Calculated properties

Compound & Space group & System & Method & Remark & Result \\
\hline
cyclo[C(CHC)CHCHCHCH]* → cyclo[C(CC)CHCHCHCH]* + H* on Al/Ru-terminated RuAl(110) & - & - & RPBE//rev-vdW-DF2 & - & activation energy (E$_{a}$) relative to the adsorbed reactant state 0.82 eV \\
SiO2 on 4H-SiC(1-100) & - & C atom (bonded to 3 Si at 1.78 to 1.79 Å; 3.4 Å from the defect's centre; 1.2 Å into the 4H-SiC from the interface) at interstitial C (charge -1; spin moment 1 μB; 1.2 Å into the amorphous SiO2 from the interface) in a stack & PBEsol ΔSCF on HSE06 geometries & atoms' shifts narrowly missed their lab check; one small model of the interface & initial-state contribution to the C 1s core-level shift relative to the mean line position inside defect-free 4H-SiC -2.08 eV; core-hole relaxation contribution to the C 1s chemical shift vs. the defect-free 4H-SiC interior average -0.06 eV \\
insertion SiCl(CH$_{3}$)$_{3}$(g) + SiF$_{2}$(g) → CH$_{3}$Si(CH$_{3}$)$_{2}$SiClF$_{2}$(g) & - & - & CCSD(T)//ωB97X-D3(BJ) & - & reaction enthalpy ΔH$_{r}$ (298 K) -121.1 kJ mol⁻¹ \\
reaction HI* → H* + I* on Rh(111) precovered with 1.9 (MeCp) per nm² & - & 1.57 nm² of surface per periodic cell & r²SCAN+rVV10//rev-vdW-DF2 & the same calculation in rev-vdW-DF2 missed its lab check on clean surfaces' barriers; a bond is so stretched that an adsorbate may be little more than its pieces; includes a transfer of charge that depends on the cell, and is probably overstated; the saddle is mainly another motion than the bond's breaking; the slab's lower magnetic state isn't used & activation energy (E$_{a}$) relative to the adsorbed reactant state 0.10 eV \\
pristine bixbyite-type In$_{2}$O$_{3}$(111) & - & C atom (bonded to 3 H and Si; C-Si 1.88 Å; one of 2 alike) of intact adsorbed SiMe3(NMe2), adsorption density 0.56 nm⁻² & r²SCAN ΔSCF on r²SCAN+rVV10 geometries & its lab check passed, but had no case like this & C 1s binding energy (referenced to the vacuum level of the adsorbate-free surface, calibrated to one measured line) 289.86 eV \\
ligand-transfer intermediate in the gas-phase reaction RhCl3 + GeH4 → RhHCl2 + GeH3Cl & - & singlet, whose only reacting bonds are the old Rh-Cl and the new Rh-H & PW6B95-D3(BJ)//ωB97X-D3(BJ) & not checked against measurements; a ground state's spin is unsure & relative enthalpy ΔH at 298 K (isolated reactants taken as zero) -83.8 kJ mol⁻¹ \\
amorphous Si$_{2}$N$_{2}$O terminated with 1.7 NH$_{2}$, 3.4 OH and 3.4 NH groups per nm² & - & etch step (*NH)2(*O)Si(OH) + HF(g) + NH3(g) → (*NH)(*O)SiF(OH) + *NH2 + NH3(g) (HF breaking the Si-N back bond, with NH3 as the proton's relay), site: Si, initial bonds: O 1.62 Å, O 1.66 Å, N 1.70 Å, N 1.73 Å, bond broken: 1.73 Å, cell area: 1.18 nm² & r²SCAN+rVV10 & this method missed its lab check on barriers; a higher saddle may lie on the way; a proton is already shared or passed in the adsorbed state; its edge-sharing tetrahedra may be unusually reactive; one patch of a glass that a learned potential made; one site of one small amorphous model; the surface is metastable, as it has a lower form & reaction barrier measured from the adsorbed initial state 1.18 eV \\
a free-standing (010) film of 4 cation layers cut from polar orthorhombic (Pca21) Hf0.5Zr0.5O2 & - & polar axis c, Hf and Zr in alternate planes, with 2 H2O taken up on each face per 27 Å² cell & one-shot HSE06 on r²SCAN+rVV10 orbitals and geometries & not checked against measurements; the bare film is only metastable; sensitive to the arrangement of H & ΔIP vs. bare film (bulk VBM reference, mean of both surfaces) -0.49 eV \\
Si–N bond cleavage by H$_{3}$PO$_{4}$ together with H$_{3}$O⁺ in the silicon nitride cluster model Si(NH$_{2}$)$_{2}$F-NHSiH$_{3}$ in aqueous solution & - & 3 additional explicit water molecules, 1 M preassociated etchant, associative pathway & ωB97M-V/C-PCM//B3LYP-D4 & this method missed its lab check & G(TS4) − G(separated reactants) for H transfer at 25 °C -73.1 kJ mol⁻¹; G$_{rel}$ of the 4th intermediate (adduct, 25 °C, separated reactants as reference) -100.3 kJ mol⁻¹; G(TS6, Si-N breaking) − G(separated reactants) at 25 °C -80.5 kJ mol⁻¹; ΔG(separated reactants → product complex) at 25 °C -111.6 kJ mol⁻¹ \\
zinc-blende Si$_{0.5}$Ge$_{0.5}$ & F$\bar{4}$3m, cubic & chromium-for-silicon substitution, an ordered alloy, charge 0, spin 1, about Td symmetry, nucleus: Cr with 4 Ge at 2.48 Å, part of the defect and with the most spin & DD-PBE0 on HSE06 geometries & may be spin-contaminated & Voronoi spin population of the atom 3.183 electrons \\
clean (0001) surface of β-Si$_{3}$N$_{4}$ & - & reacted Si2Cl6 (split into Cl4Si2 (on N and Si) and 2 × Cl (on Si)), adsorption density 0.67 nm⁻² & r²SCAN on r²SCAN+rVV10 geometries & the surface is metastable, as it has a lower form; other products may be lower & adsorbate-induced VL shift vs. the surface before adsorption -0.12 eV \\
fluorinated monoclinic HfO2(-111), with 18.3 F per nm² & - & O atom (bonded to H and O) of intact adsorbed H2O2, coverage 0.76 per nm² & r²SCAN+rVV10 & the surface is metastable, as it has a lower form; a bond of the surface opens & oxygen–hydrogen bond length 0.97 angstrom; r(O-O) 1.45 angstrom; height above the topmost non-hydrogen atom of the adsorbate-free surface 0.6 angstrom \\
surface reaction SiH$_{4}$_ad → SiH$_{3}$_ad + H_ad on Si-terminated MoSi$_{2}$(112) (tetragonal phase) in the presence of 6.5 coadsorbed Br per nm² & - & 1.24 nm² of surface per periodic cell & rev-vdW-DF2 & this method missed its lab check on clean surfaces' barriers; the layer has a lower arrangement that the search missed; the surface itself rearranges; the layer rearranges into a higher form than its reference, and a lower one may exist & apparent activation energy relative to the gas-phase reactant 0.34 eV; transition-state destabilisation relative to the clean surface, both energies referenced to the gas (positive = less stable) 0.11 eV \\
(001) SnF$_{4}$ & - & reaction Sn* + PEt3(g) → Sn(PEt3)* at a top Sn atom (originally bonded to 6 F), simulation cell with a 1.65 nm² cross-section parallel to the surface & r²SCAN+rVV10 & not checked against measurements; a state may be metastable & ΔE$_{rxn}$ for the ligand-uptake step -2.77 eV \\
N_O in amorphous Ga-Zn oxide (Ga:Zn = 2:1) & - & O site, d(Ga–O) = 1.83, 1.84 Å and d(Zn–O) = 2.02 Å in the defect-free cell & r2SCAN meta-GGA & a learned potential made the glass; not checked against measurements, and a related check on crystals missed; one site in one model & transition level ε(−1/+1) measured from the VBM 0.82 eV \\
cleavage of the Ge–O bond by H$_{3}$PO$_{4}$ in water for the Ge(OH)$_{3}$-OSiH$_{3}$ cluster model of oxidized SiGe & - & 6 additional explicit H₂O, etchant at 1 mol L⁻¹, associative reaction path & LC-ωPBE-D3(BJ)/SMD//B3LYP-D4 & this method missed its lab check; the change with temperature is unreliable & log10(k$_{Eyring}$/s⁻¹) per bond at 80 °C with 1 mol/L etchant 3.1; log10(k$_{Eyring}$/s⁻¹) per bond at 160 °C with 1 mol/L etchant 2.7 \\
Ge substituting for Rh at the Σ3 (112)[1$\bar{1}$0] symmetric tilt grain boundary in RhAl with the CsCl structure & - & 1 solute atom per 0.87 nm² & r2SCAN meta-GGA & not checked against measurements & Rice-Wang change in cleavage work per impurity atom (negative when embrittling), impurity at its minimum-energy site on either cleaved surface -2.70 eV; ΔW$_{sep}$ (solute at its lowest-energy fracture-surface site) -0.50 J/m^2; surface segregation energy from a substitutional site in bulk RhAl, solute at its most stable site on either fracture surface (negative if bound) -4.01 eV \\
additional O atom in a-Cu$_{50}$Ta$_{50}$ & - & one amorphous cell, bottleneck saddle of the minimum-barrier percolation path, Cu 1.93 Å, Ta 2.01 Å, Ta 2.06 Å, Ta 2.36 Å nearby, zero-point energy excluded & PBEsol on rescaled r²SCAN geometries & not checked against measurements; for H in metallic glasses such barriers are mostly above the measured ones; a learned potential made the glass & permeability activation energy E$_{Φ}$ per atom referenced to ³O$_{2}$(g) -2.07 eV; energy barrier to diffusion E$_{diff}$ 2.00 eV \\
a 5-atom Ni cluster on θ-TaN(0001), with a full layer of NH in the places of the next N & - & - & GGA-PBEsol & an idealized termination; the same calculation in r2SCAN+rVV10 missed its lab check; reactions weren't searched for, so a lower one may exist & relative energy of the surface-bond-cleaving geometry versus the lowest-lying intact geometry -2.00 eV \\
H-terminated Si(100)-(2×1) (one H per dimer atom) & - & band of the C-C stretch of CH bonded to two C (mixed with the bend of CH bonded to two C; the 3rd highest in wavenumber of 3 such; one mode per cell) at the reacting site after the step Si-H* + CoCp2 → Si-C5H5* + CoH(C5H5), cell covering 1.2 square nanometres & GGA-PBEsol & not checked against measurements; the product may have lower forms & IR band intensity per simulation cell (electric field along the surface normal) 0.0 km/mol \\
aqueous-phase reaction in which the HO$_{2}$⁻ anion oxidizes the Si-H bond of a Si(SiH$_{3}$)$_{3}$-H cluster used to model silicon & - & no additional explicit water molecules, 1 M etchant, stepwise oxidation & ωB97M-V/C-PCM//B3LYP-D4 & this method missed its lab check; no saddle was found, so a constrained structure stands in for it; in ωB97M-V/SMD it lies below a neighboring minimum, so is no barrier from that side; with so few waters the separated reactants lie too high, so the etchant seems too reactive & free energy of the Si–O bond-forming transition state TS1 relative to the isolated reactants at 25 °C 5.5 kJ mol⁻¹ \\
Pd$_{2}$Al$_{3}$ & P$\bar{3}$m1, trigonal & unsupported 1.9-nm-thick nanosheet with (10$\bar{1}$0) faces, made, 16 atomic layers thick, Al-terminated top and bottom, current in the [1$\bar{2}$10] direction at 300 K, site-projected within atomic spheres & r2SCAN meta-GGA & - & G$_{layer}$/G$_{total}$ (ballistic, layer 7 from the top, Al) 1.4 %; fraction of the ballistic conductance carried by layer 8 from the top (Al/Pd) 9.1 % \\
α-cristobalite SiO$_{2}$(101) surface with 4.9 single silanol groups per nm² & - & surface O atom (bonded to H and Si, and to Mg of the adsorbate; donating an H bond to O; 0.1 Å below the adsorbate-free surface's top heavy atom) beside intact adsorbed bis(N,N'-diisopropylacetamidinato)magnesium, adsorption density 0.61 nm⁻² & r²SCAN on r²SCAN+rVV10 geometries & at best metastable, as a reacted form is lower & Bader atomic charge q(O) in the electronic ground state -1.53 e; O Bader charge (core-hole state, incl. hole charge) -0.94 e \\
zeta-Nb$_{2}$O$_{5}$ & - & tantalum interstitial & HSE06 hybrid DFT & a lower state may be missing; spin-orbit coupling matters here, and is left out; less sure for a partly filled d or f shell; a charge may not be stable; the host's gap is unsure; the guest may have taken a host atom's site; this method missed its lab check & transition level ε(+2/+3) measured down from the CBM 0.57 eV \\